DFT results

PET-OMat-S (machine-learned potential) predicts that silver incorporated on the nickel sublattice (9-fold site) in trigonal Gd-Ni-Zn compound GdNiZn (space group P31m) (1 out of 9) has an energy of substitution of 0.49 eV.